DFT results

r2SCAN+rVV10 gives the reaction Ru(EtCp)* + H2 → RuH(EtCp)* + H* (with that H on an atom that held the fragment) on β-Si3N4(0001) with 6.0 OH and 6.0 NH per nm², carrying the product of O-H* + Ru(EtCp)(NC4H4) → O-Ru(EtCp)* + pyrrole (A = 1.50 nm² per cell) (remark: the slab has a lower form) a length of the new H-O bond in the product of 1.01 Å and a length of the new Ru-H bond in the product of 1.69 Å.
r2SCAN+rVV10 gives the reaction MoOCl3* + H2 → MoHCl3(OH)* on disordered RuO2 layer on Ru(0001), with 3.8 OH per nm² (a model of ruthenium's native oxide), carrying the product of O-H* + MoOCl4 → O-MoOCl3* + HCl (A = 1.57 nm² per cell) (remark: one patch of a glass that a learned potential made) a length of the new H-O bond in the product of 0.97 Å and a length of the new Mo-H bond in the product of 1.74 Å.
r2SCAN+rVV10 gives the reaction Ru(dmpd)* + H2 → RuH(dmpd)* + H* (with that H on an atom that held the fragment) on hydroxylated monoclinic ZrO2(-111), with 4.5 bridging OH per nm², carrying the product of O-H* + Ru(dmpd)2 → O-Ru(dmpd)* + Hdmpd (1.33 nm² cell) (remark: the precursor's own reaction is doubtful) a length of the new H-O bond in the product of 0.97 Å and a length of the new Ru-H bond in the product of 1.66 Å.
r2SCAN+rVV10 gives the reaction Ru(PhEt)(Et-chd) → C16H21Ru* + H* (by C-H scission, and then H2O leaves to the gas, taking the surface's OH with it; Ru(PhEt)(Et-chd) = (1-ethyl-1,4-cyclohexadiene)(ethylbenzene)ruthenium) on OH-covered wurtzite CoO(0001) (5.7 bridging OH/nm²) as a model for the native oxide on Co (A = 1.40 nm² per cell) a length of the new H-O bond in the product of 0.97 Å and a length of the new C-Co bond in the product of 2.04 Å.